First-principles data

Q: What does r2SCAN give for MgRuSi (I4mm)?
A: The Ru NQCC (absolute value) is 20.9 MHz, the highest Ru NQR frequency is 6.27 MHz, the silicon electric field gradient (Vzz) is -0.07 ×10²¹ V/m² and the Si-site field-gradient asymmetry parameter is 0.00.

Q: What does r2SCAN+U+rVV10 give for the potassium manganese indium bromide KMnInBr4 (P21/m, No. 11)?
A: The number of electrons in occupied 3p states per K atom is 6.0, the centre of gravity of the occupied K 3p states with respect to the top of the valence band is -12.75 eV, the number of electrons in occupied 3d states per Mn atom is 5.2, the centre of gravity of the occupied Mn 3d states with respect to the top of the valence band is -3.31 eV, the number of electrons in occupied 5s states per In atom is 2.0 and the centre of gravity of the occupied In 5s states with respect to the top of the valence band is -2.10 eV.

Q: What does r2SCAN give for Nd3Pd5Sn5 intermetallic (C2/m, No. 12)?
A: The plasma frequency is 2.66 eV, the Fermi-surface rms average of vF is 3.85 ×10⁵ m/s, the interconnect figure of merit ρλ is 29.4 ×10⁻¹⁶ Ω m², the smallest intraband plasma frequency is 1.68 eV, the highest plasma frequency ωp in any direction is 3.62 eV and the resistivity scaling figure of merit ρλ for the best axis is 16.7 ×10⁻¹⁶ Ω m².

Task: estimate the r2SCAN+rVV10 result for C6H12Cl4Hg2N4 (Fddd, No. 70).
Answer: hole effective mass along [010] 4.8 m0, c-axis hole effective mass 6.6 m0 and hole effective mass along [100] 9.5 m0

Q: What does r2SCAN+rVV10 give for the strontium tin sulfide Sr2SnS4 (Pnma, No. 62)?
A: The nearest-neighbour Sn–S distance is 2.37 Å and the nearest-neighbour Sr–S distance is 2.92 Å.

Q: What does r2SCAN give for the magnesium zirconium nitride MgZr3N (Pmmm, No. 47)?
A: The width of the photon-energy range with hyperbolic dispersion is 0.00 eV and the absorptive part ε2 of the interband dielectric function averaged from 800 to 2500 nm is 29.

Task: estimate the r2SCAN+rVV10 result for tetraphosphorus trisulfide (Pnma, No. 62).
Answer: E_form -0.15 eV/atom
As measured, P4S3 (A) has a formation enthalpy of -53.5 kcal/mol (298 K).

Task: estimate the r2SCAN+U+rVV10 result for NaTlMn2I8 (P-3).
Answer: sodium electric field gradient (Vzz) -0.32 ×10²¹ V/m², Na-site field-gradient asymmetry parameter 0.00, Na NQCC (absolute value) 0.795 MHz, highest Na NQR frequency 0.398 MHz, thallium electric field gradient (Vzz) 1.56 ×10²¹ V/m² and Tl-site field-gradient asymmetry parameter 0.00

Task: estimate the r2SCAN result for the silver magnesium rhodium fluoride AgMgRhF6 (P-31c, No. 163).
Answer: effective hole mass parallel to the ab plane 7.0 m0 and c-axis hole effective mass 3.4 m0

Q: What does HSE06 give for Sn3Se2S (Immm, No. 71)?
A: The calculated Eg^SOC is 0.18 eV.

Task: estimate the r2SCAN result for shandite-type Rh3Sn2S2.
Answer: Curie temperature 44 K, mean-field critical temperature 52 K, θCW 52 K and magnon band width 225 meV

Task: estimate the r2SCAN result for SrRhSn intermetallic (C2/m, No. 12).
Answer: E_form -0.67 eV/atom